DFT results

| Compound | Space group | Case | Theory | Remark | Result |
|---|---|---|---|---|---|
| CrTaO4 | Cmmm | - | GGA-PBE | - | electronic DOS in a window of about ±0.4 eV centered on the Fermi energy 0.087 states/eV per atom; spin polarisation in the vicinity of the Fermi level 88.87 %; maximum spin magnetic moment on a single atom 3.012 Bohr magnetons |
| orthorhombic indium monosulfide(010) slab | - | 5.3 Å thin film | GGA-PBEsol | - | vacuum work function 4.55 eV |
| GeO4Ti | Imm2, orthorhombic | - | GGA-PBEsol | - | calculated minimum direct band gap 3.636 eV |
| Al2NiRh(110) slab | P4/mmm, tetragonal | 6.2 Å thin film | optB88-vdW | doubtful: it includes the strain energy of another functional's geometry | specific surface energy 1.78 J/m2 |
| NbW | Cmmm | - | LDA | - | electronic DOS in a window of about ±0.2 eV centered on the Fermi energy 0.566 states/eV per atom; average electron speed at the Fermi level 8.215 10⁵ m/s |
| CuSe2Tl(110) slab | I-42d, tetragonal | 8.3 Å thin film | HSE | - | calculated minimum direct band gap 0.760 eV |
| CdMgSe2 | P3m1, trigonal | Zn atom occupying a Cd lattice site, sublattice concentration 1/9 | GGA-PBE | - | calculated max. energy gap near EF 1.323 eV; calculated HOMO-LUMO gap 1.323 eV |
| ferrous sulfide(001) slab | Pnma, orthorhombic | 5.6 Å thin film | GGA-PBE | doubtful | specific surface energy 0.30 J/m2 |
| BiGa2Sb | R3m, rhombohedral | - | PET-OMAD-S (machine-learned potential) | - | formation enthalpy -0.03 eV/atom |
| GaIn2O6Sc | R3, rhombohedral | - | GGA-PBE | - | one-third of the trace of the high-frequency dielectric tensor 4.806; directionally averaged long-wavelength refractive index 2.192; ne − no -0.072 |
| iron oxyfluoride | Pmn2_1, orthorhombic | neutral O vacancy, 24-atom host supercell, chemical potentials taken from the elemental phases | GGA-PBEsol | doubtful | defect formation enthalpy ΔHf 3.59 eV |
| HfZrS3Se | P3m1 | I substituting for S (site 1 of 3), 1 in 12 | PBE+D3(BJ) | doubtful | net μ_spin per cell 0.357 Bohr magnetons; maximum spin magnetic moment on a single atom 0.058 Bohr magnetons |